compound  space group  method  result
trigonal Si4As2O11  P3m1, #156  r2SCAN+rVV10  magnetization M 0.0 μB per atom
rhombohedral Ca3ScSb3  R3c, #161  r2SCAN+rVV10  formation energy from the elements -1.2 eV/atom